Task: estimate the PBEsol result for NbCr5RuPd (Pmm2, no. 25).
Answer: calculated density 9.015 g/cm^3, mean distance to the closest neighbouring atom 2.338 angstrom, lattice parameter a 4.673 angstrom, lattice constant b 4.678 angstrom, lattice constant c 4.722 angstrom and mean separation ⟨d⟩ between chromium and its 14 closest neighbors 2.724 angstrom

Q: What does r2SCAN give for a neutral native copper interstitial (Cu_i) in La2AuCu2 (P4/mbm, no. 127) (30-atom cell)?
A: The N(E) within ~0.4 eV of EF is 0.705 states/eV per atom.

Q: What does r2SCAN give for La5B2N4O2 (P-1, no. 2)?
A: The N(E) within ~0.4 eV of EF is 0.243 states/eV per atom.

Task: estimate the PBEsol result for a neutral B interstitial in Ga3BP4 (Amm2) (32-atom cell).
Answer: calculated largest eigenvalue gap in the neighborhood of the Fermi level 0.426 eV and calculated energy of the lowest unoccupied state relative to the highest occupied state 0.000 eV

Task: estimate the r2SCAN result for Na2AlBS4 (C2, no. 5).
Answer: calculated energy gap 4.17 eV

Task: estimate the GAM result for CrFeNi6 (P4/mmm, no. 123).
Answer: N(E) within ~0.4 eV of EF 1.108 states/eV per atom, spin polarization ratio near the Fermi energy 2.73 % and maximum local spin moment 3.090 μ_B

Task: estimate the r2SCAN result for a neutral manganese-site vacancy (V_Mn) in Cs2MnSe2 (Ibam, no. 72) (30-atom cell) (remark: not the ground state).
Answer: average outward breathing displacement of the defect's nearest neighbours 0.292 angstrom and largest displacement magnitude among host-lattice atoms 0.515 angstrom

Q: What does r2SCAN give for W2Ru2Cu3Ni (Fmmm, no. 69)?
A: The B0 is 252 GPa.